Q: What does a mean-field microkinetic model on r2SCAN+rVV10//rev-vdW-DF2 (worse than guessing on published processes) give for RhAl growth by thermal ALD ([RhCl(PF3)2]2 → Al(CH3)2Cl → H2) on RhAl(110) with mixed Al/Rh termination (doses: 10 Pa for 2 s then 100 Pa for 10 s then 100 Pa for 10 s, with 5 s purges) (remark: this model missed its lab check; growth from the precursor alone may be false; self-limited growth, off the film's composition, with solid Rh2P favoured)?
A: The net growth per cycle (GPC) of Al at 100 °C is 0.099 atoms/nm² and the net growth per cycle (GPC) of Rh at 100 °C is 1.6 atoms/nm².

Task: estimate the ωB97M-V/SMD//B3LYP-D4 result for the first transition state in the aqueous cleavage of the Si-C bond of Si(OH)3-CH2SiH3 (a cluster model of SiC or SiCO) by OH⁻ (3 further explicit waters, etchant at 1 mol/L, associative path; at this point: Si-O forms).
Answer: Wiberg bond index of the Si–C bond to the leaving group 0.75, IAO charge on the central Si atom 1.80 e, q_IAO(leaving C) -1.12 e and Wiberg index for the partially formed Si-O bond 0.20

Task: estimate the LDA on r2SCAN+rVV10 geometries result for an unsupported 6-cation-layer ZrO2 (-111) slab cleaved from the monoclinic P21/c phase (bare, doped with 1 Ti for Zr per 44 Å² cell, dopants in the second cation layer) (remark: the same calculation in r2SCAN+rVV10 missed its lab check).
Answer: E_segr relative to Ti in the middle of the slab (negative means segregation is preferred) 0.006 eV per Ti

Q: What does HSE06 on r2SCAN geometries give for a Ga atom (bonded to 4 O; 3.11 Å from the defect) at an O vacancy holding one H (charge +1; as H on metal; the missing O was bonded to 3 Ga; nearest metals Ga at 1.9 Å, Ga at 2.1 Å, Ga at 2.3 Å, In at 3.0 Å and Ga at 3.4 Å) in a-In-Ga-O (cation ratio In:Ga = 1:5) (remark: such values missed their lab check; a learned potential made the glass)?
A: The C_Q(⁷¹Ga) is 12.6 MHz.

Task: estimate the PBE0-D3(BJ)//ωB97X-D3(BJ) result for gaseous Ru(CNMe)⁺ (quartet, cation of: (methyl isocyanide)ruthenium) (remark: the doublet is spin-contaminated, so the true gap may differ much).
Answer: electronic energy of the doublet relative to the quartet 0.50 eV

Q: What does r2SCAN + dilute-defect thermodynamics give for Si_Rh in Rh1 Si1 (P213, #198) (remark: not checked against measurements)?
A: The E_f^eff (300 °C, stoichiometric) is 3.78 eV, the effective defect formation energy E_f,eff from the local Arrhenius slope of concentration at 300 °C, off-stoichiometric with 0.2 at.% excess Rh is 5.94 eV and the effective defect formation energy E_f,eff from the local Arrhenius slope of concentration at 300 °C, off-stoichiometric with 0.2 at.% excess Si is 1.51 eV.

Task: estimate the rev-vdW-DF2 result for AlI3 adsorbed on Mo(111) (remark: this method missed its lab check).
Answer: adsorption energy ΔE_ads (exothermic negative) -4.64 eV and ΔEf (vs. Al(s), HI(g), H2(g)) -7.36 eV

Q: What does RPBE on rescaled rev-vdW-DF2 geometries give for N in place of one Si atom in the top plane of the Mo/Si-terminated tetragonal MoSi2(110) surface (off-site relaxation of N) (remark: the same calculation in rev-vdW-DF2 missed its lab check on pure metals)?
A: The ΔE_sub (N from NH3(g) − 3/2 H2(g), Si to Si(s)) is 1.88 eV and the E_seg (vs. equivalent site 4.5 Å deep, negative when this site is preferred) is -2.47 eV.

Q: What does RPBE on r2SCAN geometries give for a missing Pd atom in amorphous Pd80Si20 (arithmetic mean over sites) (remark: not checked against measurements; a learned potential made the glass; sites were chosen for an easy hop of the host's atom)?
A: The vacancy hopping barrier through exchange with a neighbouring Pd atom is 0.31 eV.

Q: What does HSE06 give for N on O's site with added H near the interface of amorphous Al2O3 on bixbyite In2O3(001) (7.2 Å into the bixbyite In2O3 from interface 1) (remark: one site in one model; includes a wider rearrangement of the stack; the passivant doesn't stay bonded at the defect; an unsure charge correction; not checked against measurements)?
A: The binding energy (positive if bound) relative to interstitial H 7.3 Å into the bixbyite In2O3 (Fermi level at the VBM of bixbyite In2O3) is -0.01 eV.

Q: What does HSE06 ΔSCF on r2SCAN+rVV10 geometries give for a surface Hf atom (bonded to 7 O, and to F of the adsorbate; 4.4 Å below the adsorbate-free surface's top heavy atom; one of 2 alike) beside reacted XeF2 (split into Xe (with no bond to the surface) and 2 × F (on Hf)) on amorphous HfO2 with 6.7 OH per nm² (coverage 0.84 per nm²) (remark: its lab check passed, but had no case like this; one small patch, and a learned potential made the glass; other products may be lower; less sure for a transition metal in a compound)?
A: The ΔBE(Hf 4f7/2) vs. the substrate peak is 0.11 eV.

Q: What does LAK ΔSCF on r2SCAN geometries give for the metal atom (of those within 4 Å) whose 1s level changes most at interstitial H (charge +1) in a-In-Zn-O (cation ratio In:Zn = 2:1) (remark: not checked against measurements; a learned potential made the glass; some sites include a lasting rearrangement of the glass)?
A: The In 3d binding energy shift scatter (1σ, 4 sites where the selected atom is In) is 0.16 eV and the Zn 2p binding energy shift scatter (1σ, 4 sites where the selected atom is Zn) is 0.23 eV.